Computed values

formula  symmetry  case  theory  remark  result
ZnMg<sub>2</sub>SeS<sub>2</sub>  Cmc2<sub>1</sub>  substitutional nitrogen impurity at the sulfur site  r2SCAN with HSE06 band edges  -  (1−/0) charge transition level above the VBM 1.06 eV; (1−/0) charge transition level below the CBM 2.75 eV
LaTaO4  Cmc21  interstitial O  hybrid DFT (HSE06)  further charges may be stable; The perfect crystal gains by a distortion that a defect or a carrier set off in the larger supercell, so it is probably unstable at 0 K, and these numbers are for the undistorted form  (2−/0) charge transition level above the VBM 2.32 eV; (2−/0) charge transition level below the CBM 2.64 eV